When the reaction Si-N + H2O → Si-OH + H-N of one molecule with one Si-N bond in a-SiCN:H with 39 at.% H (modeled as Si36N22C28H54) (at one 1.72 Å bond picked as typical, with the attacked Si bonded to 4 N, and the leaving N to 3 Si at angles of 120° and 127° to the bond) is calculated with r2SCAN+rVV10 (remark: this method missed its lab check on reaction energies; the glass is a bond-switching model; other bonds change too; the attacked bond doesn't fully break), the free energy change of the reaction at 25 °C with every gaseous species at 1 bar is 1.55 eV, the free energy change of the reaction at 400 °C with every gaseous species at 1 bar is 2.23 eV and the free energy change of the reaction at 900 °C with every gaseous species at 1 bar is 3.10 eV.

When the point defect Re_Ga in monoclinic IGZO (P2/m) (with its cations ordered, net spin 2 μB at charge +2 and 3 μB at charge +1) is calculated with r2SCAN (remark: one charge would lose its carrier to a band; from an extrapolated curve; such barriers missed their lab check, and real ones can be far lower), the classical electron-capture energy barrier from the crossing of the configuration-coordinate curves, initial charge +2 is 0.39 eV, the Marcus barrier for electron capture in charge state +2 is 0.39 eV, the Eb,p (classical, CC diagram, q = +1 before capture) is 0.09 eV and the Marcus hole-capture barrier, q = +1 is 0.11 eV.

We ran r2SCAN+rVV10 on the reaction O-H* + MoO2Br2 → O-MoO2Br* + HBr on a-Al2O3 (7.2 OH/nm²) (1.11 nm² cell) (remark: one patch of a glass that a learned potential made; other bonds change too; the slab has a lower form) and found that its dTS(H–Br) of the bond formed in the reaction is 1.72 Å, its dTS(Mo–O) of the bond formed in the reaction is 1.90 Å, its O–H separation at the saddle point for the bond that breaks is 1.20 Å, its Mo–Br separation at the saddle point for the bond that breaks is 3.45 Å, its lower limit on the imaginary-mode wavenumber at the TS is 439 cm⁻¹ and its ZPE(TS) − ZPE(separated reactants) is -0.08 eV.

We ran PBEsol on HSE06 geometries on the point defect H_i in gallium phosphide (charge 0, spin 1/2, about C3v symmetry, nucleus: P with 4 Ga at 2.36 to 2.37 Å, 2.37 Å from the atom with the most spin, mean of 3 alike) (remark: this charge is never the stable one) and found that its local spin population from Voronoi analysis is 0.042 electrons.

When the reaction Ti(NH2)(Cp)* + H* → Ti(NH2)* + CpH* on N/Ti-terminated TiN(100) is calculated with RPBE//rev-vdW-DF2 (remark: a lower minimum lies just before the saddle; only an estimate, as no saddle converged), the barrier height from the separately adsorbed reactants is 2.46 eV.

When bis(cyclopentadienyl)ruthenium adsorbed on Cu2O(100) with 5.6 bridging OH per nm² (a model of copper's native oxide) (1.43 nm² cell, gas at 10 Pa) is calculated with transition-state theory on optB88-vdW//r2SCAN+rVV10 (remark: not checked against measurements), the log10 θ_mol,eq (fractional, non-reactive) at 250 °C is -4.9.

We ran r2SCAN on an unsupported Ø 0.45 nm nanowire with [10-10] axial orientation, made of hexagonal niobium disilicide (P6222) (9 atoms per repeat, as Nb3Si6) (remark: partly reconstructed from the ideal cut) and found that its N(EF) is 0.373 states/(eV atom).

We ran rev-vdW-DF2 on Si2H6 adsorbed on the Ir(111) surface precovered with 13.6 × 10^14 F atoms/cm² (1.03 nm² cell) (remark: an adsorbed state may be short-lived; it may split as it lands) and found that its nearest surface Ir distance from adsorbate H is 1.72 Å, its length of the longest Si-H bond within the adsorbed species is 1.62 Å and its d_Si–Si of the adsorbed species is 2.35 Å.

We ran r2SCAN-D4//ωB97X-D3(BJ) on the gas-phase dissociative ionization e⁻ + BMeI2 → BMeI + I⁺ + 2 e⁻ (remark: not checked against measurements) and found that its thermodynamic threshold (T = 0 K) is 13.76 eV.

When a Ga atom (neighbours O at 1.83, 1.85, 1.87 and 1.87 Å; nearest metal Zn at 2.87 Å; 2.39 Å from the defect) at interstitial H (charge +1; as a hydroxyl; nearest metals Ga at 2.4 Å, Zn at 2.7 Å, In at 2.7 Å, Ga at 2.8 Å and In at 3.0 Å) in In-Ga-Zn oxide (amorphous, 1:2:1 metal atomic ratio) is calculated with LAK on r2SCAN geometries (remark: such values missed their lab check; a learned potential made the glass), the C_Q(⁷¹Ga) is 22.6 MHz and the EFG tensor asymmetry is 0.69.

We ran r2SCAN+rVV10//rev-vdW-DF2 on SiH2F2 on tetragonal WSi2(112) with Si termination (remark: the same calculation in rev-vdW-DF2 missed its lab check on binding energies) and found that its harmonic-oscillator adsorption free energy at 10 Pa, 200 °C is 0.81 eV, its harmonic-oscillator adsorption free energy at 10 Pa, 300 °C is 1.03 eV and its harmonic-oscillator adsorption free energy at 10 Pa, 400 °C is 1.23 eV.

We ran r2SCAN+rVV10 on a Pca2_1 Hf0.5Zr0.5O2 (011) slab in vacuum (12 cation layers) (polar axis c, Hf and Zr in alternate planes, with 1 × (F⁻ added on the positive face and O replaced by F on the negative face) per 37 Å² cell) (remark: not checked against measurements) and found that its ⟨d_bond⟩ in cation layer 7 from the P+ face is 2.140 Å, its ⟨d_bond⟩ in cation layer 8 from the P+ face is 2.140 Å, its ⟨d_bond⟩ in cation layer 9 from the P+ face is 2.139 Å, its ⟨d_bond⟩ in cation layer 10 from the P+ face is 2.137 Å, its ⟨d_bond⟩ in cation layer 11 from the P+ face is 2.142 Å and its ⟨d_bond⟩ in cation layer 12 from the P+ face is 2.080 Å.

We ran r2SCAN+rVV10 on the reaction HfCp(NMe2)3 → C11H22HfN3* + H* (by C-H scission; HfCp(NMe2)3 = (cyclopentadienyl)tris(dimethylamido)hafnium) at a full inhibitor layer of isopropanol (bound by iPrOH → C3H7O* + ½ H2; 3.8 per nm²) on bare Ru(0001) (1.57 nm² cell) (remark: the inhibitors move aside, over an unknown barrier) and found that its QTAIM charge of the reacting Ru atom at the transition state is 0.09 e, its QTAIM charge of the reacting C atom at the transition state is -0.24 e and its QTAIM charge of the reacting H atom at the transition state is -0.04 e.

When a short-circuited Mo(110)/Hf0.5Zr0.5O2(001)/Mo(110) capacitor with a polar Pca2_1 film (10 cation planes thick, ordered alloy, bcc Mo strained to fit the film, abrupt single-domain model, polarization counted from cubic fluorite) is calculated with RPBE on r2SCAN+rVV10 geometries (remark: not checked against measurements), the E⊥ in the film (normal to the film plane, negative if opposing P) is -0.8 MV/cm.

When an O atom (neighbours Zn at 2.01 Å (which has 4 O), Zn at 2.04 Å (4 O), In at 2.09 Å (5 O), In at 2.12 Å (6 O)) in In-Ga-Zn oxide (amorphous, 5:1:6 metal atomic ratio) (defect-free, quenched sample 4, 1 eV broadening, energy scale calibrated to ZnO's measured peak) is calculated with LAK with a full core hole on r2SCAN geometries (remark: not checked against measurements; a learned potential made the glass), the X-ray absorption cross-section σ at O K-edge peak 1 of 3 is 0.94 Mb, the maximum cross-section σ_max of O K-edge absorption peak 2 of 3 is 0.68 Mb and the O K-edge XANES peak cross-section (peak 3 of 3) is 0.44 Mb.

We ran r2SCAN on an O vacancy near the interface of amorphous Al2O3 on amorphous InGaZn4O7 (1.4 Å into the amorphous InGaZn4O7 from interface 2, total charge +1, reaction: H in the O vacancy → the vacancy + H on a nearby anion) (remark: one path at one site in one model; not checked against measurements) and found that its forward activation energy is 1.69 eV.